Formula & Symmetry & Theory & Result \\
\hline
Ca2RhTiO6 & P21/c & DFT-r2SCAN & field gradient Vzz (Ca) -2.04 ×10²¹ V/m²; field gradient's asymmetry (Ca) 0.43; quadrupole coupling size (Ca) 2.01 MHz; highest NQR line (Ca) 0.422 MHz; field gradient Vzz (Rh) -2.99 ×10²¹ V/m²; field gradient's asymmetry (Rh) 0.73 \\
monoclinic Au$_{2}$PdSb$_{4}$ & #12 & DFT-r2SCAN & field gradient Vzz (Pd) 2.34 ×10²¹ V/m²; field gradient's asymmetry (Pd) 0.84; quadrupole coupling size (Pd) 37.4 MHz; highest NQR line (Pd) 10.2 MHz \\
hexagonal NiSc$_{2}$As$_{2}$ & #194 & DFT-r2SCAN & field gradient Vzz (Sc) -0.10 ×10²¹ V/m²; field gradient's asymmetry (Sc) 0.00; quadrupole coupling size (Sc) 0.512 MHz; highest NQR line (Sc) 0.110 MHz; field gradient Vzz (Ni) 1.62 ×10²¹ V/m²; field gradient's asymmetry (Ni) 0.00 \\
tetragonal BiRhBaAs & #129 & r²SCAN+rVV10 & field gradient Vzz (Bi) -93.4 ×10²¹ V/m²; field gradient's asymmetry (Bi) 0.00; quadrupole coupling size (Bi) 953 MHz; highest NQR line (Bi) 159 MHz; field gradient Vzz (As) -2.82 ×10²¹ V/m²; field gradient's asymmetry (As) 0.00 \\
monoclinic Rb$_{5}$ICl$_{4}$ & #12 & r²SCAN+rVV10 & field gradient Vzz (I) 3.45 ×10²¹ V/m²; field gradient's asymmetry (I) 0.72; quadrupole coupling size (I) 57.4 MHz; highest NQR line (I) 15.9 MHz \\
tetragonal Al$_{8}$Mn$_{4}$Sm & #139 & DFT-r2SCAN & field gradient Vzz (Mn) -3.10 ×10²¹ V/m²; field gradient's asymmetry (Mn) 0.54; quadrupole coupling size (Mn) 24.7 MHz; highest NQR line (Mn) 7.06 MHz \\
monoclinic C$_{6}$H$_{5}$N$_{3}$O & #14 & r²SCAN+rVV10 & field gradient Vzz (O) -12.5 ×10²¹ V/m²; field gradient's asymmetry (O) 0.76; quadrupole coupling size (O) 7.73 MHz; highest NQR line (O) 2.13 MHz \\
tetragonal ZnCuNb & #107 & DFT-r2SCAN & field gradient Vzz (Nb) 4.13 ×10²¹ V/m²; field gradient's asymmetry (Nb) 0.00; quadrupole coupling size (Nb) 31.9 MHz; highest NQR line (Nb) 5.32 MHz; field gradient Vzz (Cu) -1.40 ×10²¹ V/m²; field gradient's asymmetry (Cu) 0.00 \\
trigonal BiPtNi & #164 & r²SCAN+rVV10 & field gradient Vzz (Ni) -2.66 ×10²¹ V/m²; field gradient's asymmetry (Ni) 0.00; quadrupole coupling size (Ni) 10.4 MHz; highest NQR line (Ni) 5.21 MHz; field gradient Vzz (Bi) 4.17 ×10²¹ V/m²; field gradient's asymmetry (Bi) 0.00 \\
monoclinic CaAl$_{2}$N$_{8}$H$_{16}$ & #7 & r²SCAN+rVV10 & field gradient Vzz (Ca) -0.60 ×10²¹ V/m²; field gradient's asymmetry (Ca) 0.80; quadrupole coupling size (Ca) 0.588 MHz; highest NQR line (Ca) 0.117 MHz \\
YMn6GaGe5 & P-6m2 & DFT-r2SCAN & field gradient Vzz (Y) 0.35 ×10²¹ V/m²; field gradient's asymmetry (Y) 0.61; field gradient Vzz (Mn) -4.73 ×10²¹ V/m²; field gradient's asymmetry (Mn) 0.51; quadrupole coupling size (Mn) 37.7 MHz; highest NQR line (Mn) 10.8 MHz \\
monoclinic Ga$_{6}$CaSe$_{10}$ & #5 & r²SCAN+rVV10 & field gradient Vzz (Ca) -1.65 ×10²¹ V/m²; field gradient's asymmetry (Ca) 0.51; quadrupole coupling size (Ca) 1.63 MHz; highest NQR line (Ca) 0.341 MHz \\
monoclinic Na$_{2}$CoV$_{2}$O$_{4}$F$_{6}$·2H$_{2}$O & #14 & r²SCAN+U & field gradient Vzz (Na) 0.86 ×10²¹ V/m²; field gradient's asymmetry (Na) 0.11; quadrupole coupling size (Na) 2.17 MHz; highest NQR line (Na) 1.09 MHz; field gradient Vzz (Co) 8.79 ×10²¹ V/m²; field gradient's asymmetry (Co) 0.88 \\
Yb4Al6PoO12 & I-43m & DFT-r2SCAN & field gradient Vzz (Al) 0.98 ×10²¹ V/m²; field gradient's asymmetry (Al) 0.00; quadrupole coupling size (Al) 3.48 MHz; highest NQR line (Al) 1.04 MHz; field gradient Vzz (Po) 0.00 ×10²¹ V/m²; field gradient Vzz (O) 2.43 ×10²¹ V/m² \\
CaNi6Sb4 & P-6m2 & DFT-r2SCAN & field gradient Vzz (Ca) -1.29 ×10²¹ V/m²; field gradient's asymmetry (Ca) 0.00; quadrupole coupling size (Ca) 1.27 MHz; highest NQR line (Ca) 0.273 MHz \\
monoclinic C$_{8}$H$_{9}$N$_{3}$S & #4 & r²SCAN+rVV10 & field gradient Vzz (S) 17.4 ×10²¹ V/m²; field gradient's asymmetry (S) 0.95; quadrupole coupling size (S) 29.2 MHz; highest NQR line (S) 16.6 MHz \\